Calculated properties

Crystal	Symmetry	Method	Volume [Å³ per atom]
LaMg2Zn2	I4/mmm	r2SCAN+SOC	23.0